Ge diffusion in the Cu bulk was studied in r2SCAN meta-GGA (remark: this method missed its lab check), where its energy of the substitutional Ge above the most stable state of Ge there equals 0.00 eV and its energy of the pair of substitutional Ge and a vacancy on Cu sites above the most stable state of Ge there equals 0.95 eV.